When SiH(OH)(NH2)(SiH3) + H2O → Si(OH)2(NH2)(SiH3) + H2 (in water) (pure water as a continuum only, non-dissociated solutes at 1 mol/L) is calculated with DLPNO-CCSD(T)/CBS//B3LYP-D4 plus ωB97M-V/SMD solvation (remark: checked against only a few measurements), the Gibbs free energy of reaction at 25 °C is -85.0 kJ mol⁻¹. We ran ωB97M-V/SMD//B3LYP-D4 on the aqueous cleavage of the Al-O bond of [Al(OH)3-OSi(OH)3]⁻ (a cluster model of a silicate of Al) by H3PO4 (3 further explicit waters, etchant at 1 mol/L, a path on which the metal first binds the new group) (remark: this method missed its lab check; includes the metal's uptake of water; the metal may hold too few waters; forms with a further bridge, which can be much lower, were left out) and found that its reactant complex (RC) electronic energy relative to infinitely separated reactants is -97.6 kJ mol⁻¹, its relative electronic energy of TS1 (Al–O bond forming, separated reactants = 0) is -78.7 kJ mol⁻¹, its electronic energy of the first intermediate (bond intact, new non-water ligand on the metal) relative to the separated reactants is -122.1 kJ mol⁻¹, its Eel(TS2, 2 H transfers) − Eel(separated reactants) is -89.9 kJ mol⁻¹, its ΔE_elec (separated reactants → Int2, bond intact, new metal-bound group other than H2O) is -105.6 kJ mol⁻¹ and its electronic energy ΔE of the third TS (rupture of the Al–O bond) measured from the isolated reactants is -90.5 kJ mol⁻¹. We ran ωB97M-V//PBE0-D3(BJ) on the gas-phase reaction GaMe2(NiPr2) → GaHMe2 + iPrN=CMe2 (remark: not checked against measurements) and found that its ΔH_298K for the reaction is 112.2 kJ mol⁻¹, its reaction free energy at 298 K and 1 bar is 55 kJ mol⁻¹, its reaction free energy at 500 K and 1 bar is 15 kJ mol⁻¹ and its reaction free energy at 700 K and 1 bar is -23 kJ mol⁻¹. We ran HSE on an O atom (bonded to 2 Ga at 1.94 to 2.15 Å, 1 Zn at 1.98 Å and 1 In at 2.21 Å; 2.3 Å from the defect's centre; 4.7 Å into the amorphous InGa3Zn2O8 from the interface) at an O vacancy (charge +2; 4.1 Å into the amorphous InGa3Zn2O8 from the interface) in a stack of amorphous HfO2 on amorphous InGa3Zn2O8 (remark: one small model of the interface; includes a wider rearrangement of the stack; atoms move off their sites) and found that its net charge on O from ground-state IAO population analysis is -0.89 e. We ran LC-ωPBE-D3(BJ)/SMD//B3LYP-D4 on the aqueous cleavage of the Al-O bond of [Al(OH)3-OSi(OH)3]⁻ (a cluster model of a silicate of Al) by OH⁻ (3 further explicit waters, etchant at 1 mol/L, hydrolysis) (remark: this method missed its lab check; continuum solvation is poor at so high a charge; the metal has fewer neighbors than in many solids, so may react far more easily than its film; the metal may hold too few waters; ωB97M-V's barriers on metals are below measured ones; forms with a further bridge, which can be much lower, were left out) and found that its activation free energy at 25 °C (largest rise from the reactants or any earlier minimum) is 43.8 kJ mol⁻¹ and its log10 of the reaction rate per bond in 1/s from the Eyring equation at 25 °C with 1 M etchant is 5.1. When gaseous PMe3 (name: trimethylphosphine) is calculated with ωB97M-V without VV10//ωB97X-D3(BJ) (remark: not checked against measurements), the isotropic static electronic polarizability is 10.2 Å³. We ran HSE on Al_Si–Va_N in Si2N2O (disilicon dinitride oxide) (space group Cmc21, orthorhombic) (charge -1, spin 1/2, about C1 symmetry, nucleus: O with 2 Si at 1.62 to 1.65 Å, 3.69 Å from the atom with the most spin) and found that its principal component of A(¹⁷O) with the smallest absolute value is -32.5 MHz, its intermediate-magnitude principal value of the ¹⁷O hyperfine tensor is -33.1 MHz, its principal component of A(¹⁷O) with the largest absolute value is -41.6 MHz and its A_iso^core(¹⁷O) is 1.38 MHz. When an O atom (bonded to 1 In and 2 Ga; 3.08 Å from the defect) at interstitial H (charge +1; as a hydroxyl; nearest metals Ga at 2.3 Å, Zn at 2.5 Å, Ga at 2.5 Å, Ga at 2.5 Å and Zn at 2.8 Å) in a-InGaZnO (In:Ga:Zn = 1:4:1) is calculated with r²SCAN (remark: not checked against measurements; a learned potential made the glass; without the cell's charged background, about 0.2 eV higher per unit of positive charge; with the core hole its sign may differ), the O 1s binding energy shift without final-state effects, relative to the O average in the defect-free film is -0.07 eV and the initial-state oxygen 1s core-electron binding energy minus that of the same atom without the defect is 0.13 eV. When loss of one H atom from adsorbed CH3NH2 to the surface, forming CH2NH2* and H*, on Si-terminated TaSi2(10-12) is calculated with optB88-vdW//rev-vdW-DF2 (remark: not checked against measurements), the ΔE_rxn (species adsorbed separately) is -0.27 eV. When a Si atom (bonded to 4 Si at 2.35 to 2.36 Å; 2.5 Å from the defect's centre; 8.4 Å into the Si from the interface) at interstitial H (charge -1; 8.2 Å into the Si from the interface) in a stack of SiO2 on Si(110) is calculated with r2SCAN ΔSCF on HSE06 geometries (remark: atoms' shifts narrowly missed their lab check; one small model of the interface; the frozen core made Si's shifts 12% too large in test molecules), the Si 2p core-level binding-energy shift ΔEB from the average peak position inside the pristine silicon is -0.37 eV. When the W-S complex formed by replacing two Cu atoms with one W and one S in Cu (copper) (space group Fm-3m, cubic) (108 atoms in the defect-free supercell) is calculated with r²SCAN (remark: not checked against measurements; the interaction reaches far, so further shells and periodic images may matter; only an order of magnitude, with no vibrational entropy), the log10 of the equilibrium association constant K = [XY]/([X][Y]) in dilute solution at 100 °C (pair and free-solute concentrations per host atom) is 4.1 and the log10 of the equilibrium association constant K = [XY]/([X][Y]) in dilute solution at 400 °C (pair and free-solute concentrations per host atom) is 2.9. When gaseous SiI3OCH3 (partial pressure 10 Pa in 100 Pa of N2) is calculated with unimolecular rate theory on r2SCAN-D4//PBE0-D3(BJ) (remark: the same calculation in ωB97M-V missed its lab check on main-group rates), the decadic logarithm of the maximum total rate coefficient for single-step unimolecular decomposition in s⁻¹ at 100 °C is -21.3, the decadic logarithm of the maximum total rate coefficient for single-step unimolecular decomposition in s⁻¹ at 200 °C is -13.2, the decadic logarithm of the maximum total rate coefficient for single-step unimolecular decomposition in s⁻¹ at 300 °C is -7.9, the decadic logarithm of the maximum total rate coefficient for single-step unimolecular decomposition in s⁻¹ at 400 °C is -4.2 and the minimum possible temperature for the overall single-step unimolecular decomposition rate to reach 0.01 s⁻¹ is 480 °C. We ran r2SCAN+rVV10 on a surface F atom (bonded to Zr of the adsorbate; 0.3 Å below the adsorbate-free surface's top heavy atom) beside reacted ZrCl4 (split into Cl3FZr (with F from the slab, on F) and Cl (on Si)) on fluorine-passivated Si(100)-2×1 surface with a single F on every dimer atom (surface coverage 0.85 nm⁻²) (remark: other products may be lower) and found that its length of the F-Zr bond to the adsorbed species is 1.94 angstrom. We ran r²SCAN on a Ga atom (with a share of the trapped electrons; neighbours O at 1.86, 1.86 and 2.10 Å; nearest metal Ga at 2.38 Å; 2.36 Å from the defect) at interstitial H (charge -1; as a hydroxyl; nearest metals Ga at 2.4 Å, Ga at 2.4 Å, Ga at 2.5 Å, Ga at 2.5 Å and Ga at 2.6 Å) in non-crystalline Ga-Zn oxide of metal composition Ga:Zn = 2:1 (remark: such values missed their lab check; a learned potential made the glass; metals trap two of the electrons, and in HSE06 such forms are almost never as stable as charge +1) and found that its ⁷¹Ga C_Q is 34.1 MHz and its EFG asymmetry parameter η is 0.20. When anatase TiO2 (001) (bulk I41/amd, free-standing slab, 6 cation layers) (2×2 cell, with 1 × (O replaced by 2 Cl) on each face per 57 Å² cell) is calculated with r2SCAN+rVV10 (remark: not checked against measurements), the effective CN in cation plane 1, numbered from the surface inward and averaged over both faces is 4.5, the effective CN in cation plane 2, numbered from the surface inward and averaged over both faces is 5.9 and the effective CN in cation plane 3, numbered from the surface inward and averaged over both faces is 6.0. We ran RPBE on r2SCAN geometries on Al on Zr's site in amorphous Ni50Zr50 (mean over sites) (remark: not checked against measurements; a learned potential made the glass; only 2 sites gave a value) and found that its substitution energy relative to bulk Al and bulk Zr is -0.61 eV. When a surface Al atom (bonded to 5 O; 1.5 Å below the adsorbate-free surface's top heavy atom) beside reacted SiMe3F (split into C2H6FSi (on Al and O) and CH3 (on Al)) on clean α-Al2O3(0001) (surface coverage 0.73 nm⁻²) is calculated with r2SCAN on r2SCAN+rVV10 geometries (remark: other products may be lower), the Al Bader charge (ground state) is 2.50 e and the final-state Bader charge of Al, including the core-hole charge is 2.95 e. We ran B2GP-PLYP-D3(BJ)//ωB97X-D3(BJ) on gaseous NiCp⁺ (triplet, cation of: (cyclopentadienyl)nickel) (remark: the singlet is spin-contaminated, so the true gap is probably about twice this) and found that its singlet–triplet electronic energy gap (ES − ET) is 0.29 eV. When the gas-phase reaction ZnMeBr → ZnBr + Me is calculated with ωB97M(2)//PBE0-D3(BJ) (remark: the same calculation in ωB97M-V missed its lab check), the bond dissociation enthalpy (BDE) at 298 K is 315.4 kJ mol⁻¹. We ran r2SCAN+rVV10//rev-vdW-DF2 on CCHCHC on O-precovered Ir(111) (3.9 O/nm²) (1.03 nm² surface supercell) (remark: the same calculation in rev-vdW-DF2 missed its lab check on clean surfaces) and found that its formation energy (reference species: CH4(g), H2(g)) is 4.51 eV and its adsorption energy relative to that on the clean surface (positive = destabilized) is 0.43 eV. We ran a mean-field microkinetic model on RPBE//rev-vdW-DF2 (worse than guessing on published processes) on thermal ALD of Ru on Ru(0001) from Ru(dmbd)(CO)3, then O2, then NH3 (doses: 10 Pa for 2 s then 100 Pa for 10 s then 100 Pa for 10 s, with 5 s purges, dmbd: 2,3-dimethylbutadiene) (remark: this model missed its lab check; the model has no sink for the precursor's carbon, so any that stays limits growth; the window has gaps) and found that its onset temperature of the ALD window in a scan from 50 to 400 °C is 175 °C. We ran transition-state theory on optB88-vdW//r2SCAN+rVV10 on H2 adsorbed on a full inhibitor layer of methanesulfonic acid (bound by MeSO3H → CH3SO3* + ½ H2; 6.1 per nm²) on clean W(110) (1.48 nm² surface unit cell) (remark: r2SCAN+rVV10 missed its lab check on layers' densities and losses) and found that its Arrhenius activation energy of molecular desorption at 250 °C is 0.01 eV, its log10 of the molecular desorption rate constant in s⁻¹ at 150 °C is 12.6, its log10 of the molecular desorption rate constant in s⁻¹ at 250 °C is 12.7, its log10 of the molecular desorption rate constant in s⁻¹ at 350 °C is 12.7 and its log10 of the molecular desorption rate constant in s⁻¹ at 450 °C is 12.6. When crystalline W4Cl16S4 (P21/c phase, molecular solid, 2 formula units in each primitive cell) is calculated with rev-vdW-DF2 (remark: this method missed its lab check on differences between like compounds; melting and decomposition are ignored; this functional's sublimation energies depend on the pseudopotentials), the base-10 logarithm of the vapor pressure in Pa at 0 °C is -0.7, the base-10 logarithm of the vapor pressure in Pa at 25 °C is 0.6, the base-10 logarithm of the vapor pressure in Pa at 50 °C is 1.6, the base-10 logarithm of the vapor pressure in Pa at 100 °C is 3.4 and the subl. temp. (VP = 1 mmHg) is 335 K. We ran B2GP-PLYP-D3(BJ)//ωB97X-D3(BJ) on gaseous Ge(SiH3)2 (name: bis(silyl)germanium) and found that its ionization energy without geometry relaxation is 8.53 eV.